DFT results

1. Ru2YLaSi2 (P4mm, tetragonal): LDA enthalpy of formation -0.81 eV atom⁻¹
2. Cu2SiS3 (Fdd2), (010) surface, 5.5 Å film: HSE06 IP 6.06 eV
3. In2CdSiAs4 (I-42m, tetragonal): PBEsol0 computed Eg 1.64 eV
4. Au8V (I4/mmm, tetragonal): MACE-MPA-0 (machine-learned potential) (remark: not the ground state) C44 39.47 GPa, VRH Poisson's ratio 0.409, speed of sound (longitudinal, polycrystalline) 3.120 km/s, transverse elastic wave velocity in the polycrystal 1.226 km/s, θD from elastic constants 158.6 K
5. Cu2NiTi, thin film exposing the (010) face, around 8 Å in thickness, indices relative to the ordered structure's axes, outermost Cu exchanged for Pt: GGA-PBEsol (remark: doubtful: the cells may differ in a second way, such as a distortion that only some of them made, so their differences needn't come from the stated change) electron work function 4.84 eV
6. ZrNiGa (P-62m), (10-10) surface, 5.9 Å film: r²SCAN surface formation energy 2.30 J m-2
7. NiAs-type SnAu: HISS DOS within ~0.4 eV of EF 0.255 states/eV per atom
8. Sn4CuAg4Au (Pm, monoclinic): PBEsol+D3 DOS within ~0.4 eV of EF 0.328 states/eV per atom
9. Zr4CN3 (P4/mmm, tetragonal), (110) face, 4.6-Å-thick slab: HSEsol DOS within ~0.2 eV of EF 0.371 states/eV per atom
10. Tl2AgPdCl6 (Fm-3m, cubic), neutral Ag monovacancy, 40-atom host supercell: r²SCAN+SOC (remark: doubtful) DOS within ~0.4 eV of EF 0.205 states/eV per atom
11. In2CuAgTe4 (I-42m, tetragonal): SOGGA C44 23.69 GPa, highest Γ-point phonon frequency of the simulation cell 179.7 1/cm, VRH Poisson's ratio 0.347, speed of sound (longitudinal, polycrystalline) 3.429 km/s, transverse elastic wave velocity in the polycrystal 1.661 km/s, θD from elastic constants 177.2 K
12. Bi2SnPd6 (Cm, monoclinic), Ge substitutional on Sn, site fraction 1/4: HSE06 DOS within ~0.4 eV of EF 0.267 states/eV per atom